Calculated properties

Crystal & Symmetry & Functional & net magnetization [μB/atom] \\
\hline
rhombohedral MgNiTi2O6 & R3 & r²SCAN+U & 0.00 \\